Calculated properties

| formula | symmetry | method | remark | ΔHf [eV atom⁻¹] | experimental value |
|---|---|---|---|---|---|
| trigonal HfWN2 | P3m1, trigonal | DFT-PBEsol | doubtful: it includes the strain energy of another functional's geometry | -0.70 | - |
| orthorhombic ZrGe2SiO8 | Pmmm, orthorhombic | DFT-PBE | - | -2.12 | - |
| tetragonal Ti2PtCu | P4/mmm, tetragonal | SevenNet-l3i5 (machine-learned potential) | - | -0.50 | - |
| trigonal Rb4Au6S5 | P31m, trigonal | DFT-PBEsol | - | -0.60 | - |
| tetragonal K3ZnCl5 | I4/mcm, tetragonal | PET-OMat-S (machine-learned potential) | - | -1.86 | - |
| monoclinic VP2 | C2/m, monoclinic | vdW-DF-C09 | doubtful: it includes the strain energy of another functional's geometry | -0.71 | - |
| tetragonal GeSb2Te4 | I-4m2, tetragonal | DFT-r2SCAN | - | 0.01 | GeSb2Te4 (layered tetradymite-like, R-3m): formation enthalpy = -79.14 kJ/mol, or -0.1172 eV/atom (298 K, silver-saturated, extrapolated from 455-505 K, EMF of galvanic cells) |
| Mn5Si3-type Zr5Si3 | P63/mcm, hexagonal | PET-OMat-S (machine-learned potential) | - | -0.82 | formation enthalpy = -613 kJ/mol |
| orthorhombic Sc6InAlN8 | Pmmm, orthorhombic | PET-OMat-S+D3(BJ) (machine-learned potential) | - | -1.70 | - |
| monoclinic Sn4SeSTe2 | P2/m, monoclinic | DFT-r2SCAN | doubtful: it includes the strain energy of another functional's geometry | -0.31 | - |
| tetragonal CaSnO2 | P4mm, tetragonal | DFT (LDA) | doubtful: it includes the strain energy of another functional's geometry | -2.26 | - |
| orthorhombic KYSn2O6 | Amm2, orthorhombic | DFT-r2SCAN | - | -2.33 | - |